{"formula": "TiN(100) (bare) vs. a-Si3N4 (NH2: 4.3 nm⁻², NH: 4.3 nm⁻²)", "case": "initial uptake of RuO4 after the inhibitor trichloro(propyl)silane (100 Pa; a full layer wherever it stays), partial pressure of the precursor: 10 Pa", "xc": "transition-state theory on rev-vdW-DF2//r²SCAN+rVV10 (no better than guessing on published processes)", "remark": "this method missed its lab check on sticking probabilities; first steps on ideal surfaces, not a film's selectivity; one patch of a glass that a learned potential made; the slab has a lower form; this approach missed its lab check on selectivity; uptake on Si3N4 may be too low; uptake on TiN(100) may be too high", "log₁₀(r(TiN(100))/r(Si3N4)), T = 150 °C": 12.5, "log₁₀(r(TiN(100))/r(Si3N4)), T = 250 °C": 11.0}